Q: What does r2SCAN + spin-orbit coupling give for conduction-band electrons in C4H6O6Zn in P21/c, no. 14?
A: The Seebeck coefficient at 900 K (doping 1e+18 per cm³) is -757 μV/K, the Seebeck coefficient at 900 K (doping 1e+19 per cm³) is -558 μV/K, the Seebeck coefficient at 900 K (doping 1e+20 per cm³) is -359 μV/K and the Seebeck coefficient at 900 K (doping 1e+21 per cm³) is -152 μV/K.